Simulation summary

* (101) face of α-cristobalite (SiO2) bearing 4.9 single silanols (≡Si–OH) per square nanometre, reaction Y-O-H* + ZrCl4 → Y-O-ZrCl3* + HCl (next cycle's ligand exchange; following O-H* + YCp3 → O-Y(C5H5)2* + CpH and then O-Y(C5H5)2* + H2O → O-Y(C5H5)(OH)* + CpH and then O-Y(C5H5)(OH)* + H2O → O-Y(OH)2* + CpH; the grafted Y is bonded to three O and one OH of the surface), slab area 1.63 nm² per cell: r²SCAN+rVV10 (remark: a surface group had already gained or lost an atom, unlike in the equation; the starting fragment isn't quite the equation's; so low a frequency is only rough) TS imaginary frequency (lower bound) 57 cm^-1
* GaN(10-10) with coadsorbed OH (one on each surface Ga) and H (one on each surface N), etch step *Ga + *OH + HF(g) + NH3(g) → *Ga-F + H2O(g) + NH3(g) (HF turning OH into H2O, with NH3 as the proton's relay), supercell cross-section 0.99 nm²: r²SCAN+rVV10 (remark: the saddle covers only a later part of the step; so low a frequency is only rough) TS imaginary frequency (lower bound) 63 cm^-1
* I/Ge(100)-(2×1) with I-Ge-Ge-I dimers, etch step (*Ge)2(*GeI)GeI + H2O(g) → (*Ge)2(*GeI)Ge(OH) + HI(g) (H2O replacing I), supercell cross-section 1.28 nm²: r²SCAN+rVV10 (remark: so low a frequency is only rough) TS imaginary frequency (lower bound) 59 cm^-1
* hydroxylated m-ZrO2(-111), 2.3 terminal OH, 2.3 bridging OH and 2.3 H2O nm⁻², etch step *Zr + *OH + HF(g) + NH3(g) → *Zr-F + H2O(g) + NH3(g) (HF turning OH into H2O, with NH3 as the proton's relay), supercell cross-section 1.33 nm²: r²SCAN+rVV10 (remark: the saddle covers only a later part of the step) TS imaginary frequency (lower bound) 320 cm^-1
* Si(100)-2×1 fully terminated by H–Si–Si–H dimers, reaction Si-H* + Si(OEt)4 → Si-OEt* + SiH(OEt)3 (ligand's swap with surface hydrogen), slab area 1.18 nm² per cell: r²SCAN+rVV10 (remark: so low a frequency is only rough) TS imaginary frequency (lower bound) 30 cm^-1
* otherwise clean Si(001)-2×1, with its top layer of Ge, reaction AsH* → As* + H* (decomposition of an adsorbed fragment; the group's H moves to a surface Ge atom that is two bonds from its site) bridging the two atoms of one dimer (Ge and Ge), 2.36 nm² cell: r²SCAN+rVV10 TS imaginary frequency (lower bound) 532 cm^-1
* β-Si3N4(10-10) slab capped with 4.5 NH2/nm² and 4.5 NH/nm², etch step (*N)2SiF2 + HF(g) + H2O(g) → (*N)SiF3 + *NH + H2O(g) (HF breaking the Si-N back bond, with H2O as the proton's relay; once the site has reacted with 1 HF), supercell cross-section 1.32 nm²: r²SCAN+rVV10 (remark: so low a frequency is only rough) TS imaginary frequency (lower bound) 149 cm^-1
* amorphous Si2N2O with 1.7 NH2, 3.4 OH and 3.4 NH per nm², etch step (*O)Si(OH)3 + H2O(g) → *OH + Si(OH)4(g) (H2O breaking the last Si-O back bond, with a neighbouring group of the surface as the proton's relay; once the site has reacted with 2 H2O), at the Si that starts bonded to O at 1.62, O at 1.63, O at 1.63 and O at 1.68 Å, whose 1.68 Å bond breaks, 1.18 nm² cell: r²SCAN+rVV10 (remark: one patch of a glass that a learned potential made; one site of one small amorphous model; the saddle covers only a later part of the step; the surface is metastable, as it has a lower form; so low a frequency is only rough) TS imaginary frequency (lower bound) 110 cm^-1
* hydroxylated α-Al2O3 (0001) with a bridging OH density of 15.3 nm⁻², reaction O-H* + GeMe4 → O-GeMe3* + CH4 (first ligand exchange), slab area 1.37 nm² per cell: r²SCAN+rVV10 (remark: so low a frequency is only rough) TS imaginary frequency (lower bound) 42 cm^-1